First-principles data

We ran LAK on r2SCAN geometries on a Zn atom (bonded to 4 O; 2.55 Å from the defect) at interstitial H (charge +1; as a hydroxyl; nearest metals Ga at 2.4 Å, Zn at 2.6 Å, Ga at 2.6 Å, In at 2.7 Å and In at 2.7 Å) in InGaZnO4 (amorphous, quench rate = 270 K/ps) (remark: such values missed their lab check; a learned potential made the glass) and found that its C_Q(⁶⁷Zn) is 34.7 MHz.